Calculated properties

Compound	Space group	Theory	Result
orthorhombic LaFe<sub>2</sub>Al<sub>5</sub>	Immm	DFT-r2SCAN	occupation n_3p per Al atom 2.2; E<sub>F</sub>-referenced center of mass of the occupied Al 3p partial DOS -3.33 eV
orthorhombic PtSnTe	Pca2<sub>1</sub>	DFT-HSE06	calculated minimum vertical gap between the valence and conduction bands 0.38 eV; calculated band gap including spin-orbit coupling 0.17 eV; calculated direct gap E<sub>g</sub>,dir with spin-orbit coupling included 0.30 eV
monoclinic BaSb<sub>2</sub>	Pc	r2SCAN+rVV10	avg. Bader charge (Ba) 1.31 e; avg. Bader charge (Sb) -0.66 e
fluorite ceria	-	GW (G0W0 from r2SCAN)	renormalisation factor Z at the valence-band maximum 0.71; spectral weight of the quasiparticle peak at the CBM 0.59
rhombohedral La<sub>2</sub>RhAg	R-3m	DFT-r2SCAN	bare conduction-electron plasma energy E<sub>p</sub> 3.17 eV; minimum unscreened plasma energy over polarizations 2.97 eV; lowest bulk plasmon energy 10.64 eV; Q<sub>LSP</sub> (−ε′/ε″) at 633 nm 0.20; solar absorptance at zero transmittance 43 %; visible light transmission (VLT) through a 10 nm film 30 %
monoclinic SrMnSn<sub>2</sub>Br<sub>8</sub>	P2/m	r2SCAN+U+rVV10	electron effective mass m<sub>e</sub>* along the b direction 0.63 m₀; electron effective mass at 11° from c* 0.77 m₀; conduction-band effective mass at 11° from the a axis 2.2 m₀
tetragonal Sr<sub>2</sub>HfO<sub>4</sub>	P4<sub>2</sub>/ncm	DFT-r2SCAN	ΔE(VB1–VB2) 0.00 eV
cubic CmIr<sub>2</sub>	Fd-3m	DFT-r2SCAN	ε″ (interband, 0.5 eV) 84; ε″ (interband, 0.75 eV) 76; ε″ (interband, 1 eV) 66; ε″ (interband, 1.25 eV) 47; ε″ (interband, 1.5 eV) 48; ε″ (interband, 2 eV) 36